r²SCAN run on wurtzite AlP, evaluated at temperature T = 600 K finished: cubic-to-harmonic force ratio in percent at classical thermal displacements = 22, four-phonon share of heat-carrying phonon scattering in per cent = 17, 100 × κC/(κP + κC) = 0.00
r²SCAN run on Ag3Cl2F (I4/mmm) (remark: has imaginary modes) finished: most negative vibrational frequency of the lattice = -24 cm⁻¹, ω_max = 316 cm⁻¹, highest LO phonon frequency at Γ = 316 cm⁻¹
r²SCAN run on LaMg2Sb2 (P-3m1) finished: superconducting gap parameter Δ = 0.051 meV, superconducting London penetration depth = 74 nm, coherence length ξ = 1500 nm, renormalized Sommerfeld coefficient γ0(1 + λep) = 6.7 mJ/(K² mol of formula units), density of states at the Fermi level for both spins = 0.40 per eV per atom, ħω_p = 3.2 eV
r²SCAN+rVV10 run on AsSbSnZn (I2₁2₁2₁), evaluated at temperature T = 300 K finished: median free path ℓ of the phonons that carry heat = 180 nm, median velocity of the phonons responsible for heat conduction = 2.1 km s⁻¹, κ-weighted median phonon relaxation time = 88 ps
r²SCAN run on F₆Li₂Sn (P4₂/mnm) finished: rms displacement of Li along c at 298 K = 0.114 Å, r.m.s. amplitude of thermal vibration of Li transverse to the c-axis at T = 298 K = 0.132 Å, rms displacement of Sn along c at 298 K = 0.078 Å, r.m.s. amplitude of thermal vibration of Sn transverse to the c-axis at T = 298 K = 0.083 Å, rms displacement of F along c at 298 K = 0.104 Å, r.m.s. amplitude of thermal vibration of F transverse to the c-axis at T = 298 K = 0.117 Å
r²SCAN run on BTa₂ (I4/mcm) (remark: has imaginary modes) finished: most negative vibrational frequency of the lattice = -151 cm⁻¹, ω_max = 573 cm⁻¹
r²SCAN run on ordered GaSb₀.₅P₀.₅ (I4̄2d), evaluated at temperature T = 600 K finished: cubic-to-harmonic force ratio in percent at classical thermal displacements = 24, four-phonon share of heat-carrying phonon scattering in per cent = 23, 100 × κC/(κP + κC) = 1
r²SCAN+U run on GeNi₂O₄ (Fd3̄m) finished: ω_max = 770 cm⁻¹, mean phonon frequency = 386 cm⁻¹, equivalent Debye temperature for the first phonon frequency moment = 741 K, width of the widest forbidden frequency range between phonon bands = 140 cm⁻¹, E_ZPE = 71.8 meV/atom, mass-specific isochoric heat capacity at 298 K = 0.509 kJ/(kg K)
r²SCAN run on ZrSi2 (Cmcm) finished: ħω_p = 3.7 eV, r.m.s. band velocity at the Fermi level = 0.66 ×10⁶ m/s, ω_log = 28 meV, Allen–Dynes root-mean-square phonon frequency ω2 = 32 meV, λ⟨ω²⟩ = 230 meV², phonon energy at which the cumulative electron-phonon coupling λ(ω) reaches half its total = 30 meV
r²SCAN run on Ni₂SiTa₃ (Fd3̄m) finished: superconducting gap parameter Δ = 0.24 meV, relative spread of the superconducting gap = 49 %, superconducting London penetration depth = 160 nm, coherence length ξ = 78 nm, renormalized Sommerfeld coefficient γ0(1 + λep) = 15 mJ/(K² mol of formula units), density of states at the Fermi level for both spins = 0.66 per eV per atom
r²SCAN run on Pd₆SbSc (P4/mmm) finished: ħω_p,a = 3.4 eV, plasma energy along the c axis = 2.9 eV
HSE06 + spin-orbit coupling run on CdSeTeZn (R3m), electrons in the conduction band finished: maximum PF/τ at 300 K = 1.4 ×10¹⁰ W/(m K² s), maximum PF/τ at 600 K = 3.8 ×10¹⁰ W/(m K² s), maximum PF/τ at 900 K = 6.8 ×10¹⁰ W/(m K² s)